{"compound": "AlH(CH₃)₂ on the Al/Cu-terminated η2-CuAl(001) surface, with a the longest and b the shortest cell axis", "method": "rev-vdW-DF2", "remark": "this method missed its lab check on binding energies", "ΔG_ads (harmonic approximation, 200 °C, 10 Pa) [eV]": -0.35, "ΔG_ads (harmonic approximation, 300 °C, 10 Pa) [eV]": -0.07, "ΔG_ads (harmonic approximation, 400 °C, 10 Pa) [eV]": 0.20}
{"compound": "low quartz (SiO₂)", "system": "S at the O position next to a missing O atom, charge -1, spin 1/2, about C1 symmetry, nucleus: O with 2 Si at 1.60 to 1.69 Å, 1.69 Å from the atom with the most spin", "method": "r2SCAN on HSE06 geometries", "remark": "a lower, rearranged state exists; in a test radical the isotropic part was over 25% off the all-electron value", "isotropic part of the ¹⁷O hyperfine tensor [MHz]": -77.6, "anisotropic ¹⁷O hyperfine coupling constant b (A∥ = a + 2b) [MHz]": -14.3}
{"compound": "hydrogenated amorphous silicon, with 10% H (modelled as H12Si108)", "system": "reaction Si-H + CH3OH → Si-OCH3 + H2 of one molecule with one Si-H bond, at one 1.5 Å bond picked for a low transition state, with the attacked Si bonded to H at 1.50, Si at 2.35, Si at 2.45 and Si at 2.49 Å, and the leaving H to 1 Si", "method": "r2SCAN on r2SCAN+rVV10 geometries", "remark": "barely checked against measurements; a learned potential made the glass; other bonds change too; probably about 0.2 eV too low, to judge by coupled cluster on molecules", "activation energy Ea from the lowest-energy pre-reaction state at the bond [eV]": 1.69}
{"compound": "4H-SiC", "system": "S at the C position next to a F interstitial defect, 4H polytype, charge 0, spin 1/2, on the hexagonal site of C, about Cs symmetry, nucleus: F with 3 Si at 1.88 to 1.95 Å, part of the defect, 4.38 Å from the atom with the most spin", "method": "PBEsol on HSE06 geometries", "remark": "probably depends on the cell's size; a mean over unlike nuclei or directions", "net spin within the atom's Voronoi cell [electrons]": 0.004}
{"compound": "C dangling bond back-bonded to three C atoms near the SiO₂/diamond(111) interface", "system": "0.9 Å into the diamond from interface 2", "method": "HISS", "remark": "one site in one model; the same calculation in HSE06 failed its lab check on Si and SiC", "transition level above valence band of diamond (+1/0) [eV]": 0.13, "transition level above valence band of diamond (0/-1) [eV]": 3.74}
{"compound": "fluorinated monoclinic HfO₂(1̄11) with 18.3 × 10¹⁴ F atoms/cm²", "system": "one impact of a neutral 50 eV Ar atom, angle of incidence 75° (normal = 0°), 0.66 Å from F 1.8 Å above the top and 1.29 Å from F 1.0 Å above the top, 0 K, depth below the topmost host atom, negative for positions above it", "method": "r2SCAN molecular dynamics", "remark": "one trajectory, not a mean", "distance between the projectile and the closest atom at time 26 fs [angstrom]": 2.66, "distance between the projectile and the closest atom at time 30.1 fs [angstrom]": 2.51, "distance between the projectile and the closest atom at time 46.9 fs [angstrom]": 2.14, "distance between the projectile and the closest atom at time 54.7 fs [angstrom]": 1.49, "distance between the projectile and the closest atom at time 61.7 fs [angstrom]": 2.04, "distance between the projectile and the closest atom at time 77.5 fs [angstrom]": 2.69}
{"compound": "CoSi₂(110) slab, Co/Si-terminated, with adsorbed atomic F", "method": "rev-vdW-DF2", "d_min(F–Si), adsorbate F to surface Si [angstrom]": 1.65}
{"compound": "GaSb", "system": "Si at the Sb position next to a H interstitial defect, charge 0, C3v symmetry, local vibrational mode: the 3rd highest of 4, 2-fold degenerate", "method": "r2SCAN", "fraction of the mode's kinetic energy localized on the defect's Si atom": 0.67, "fraction of the mode's kinetic energy localized on the defect's H atom": 0.13, "largest single-atom fractional contribution to the mode kinetic energy among the 3 Ga neighbors 2.42 Å away from the Si of the defect": 0.07, "squared amplitude of the normalized mass-weighted eigenvector on a Ga atom 2.42 Å from the defect Si, 2nd largest of 3 such values": 0.07, "mode KE fraction on one Ga at 2.42 Å from defect Si (3rd highest of 3 values)": 0.07}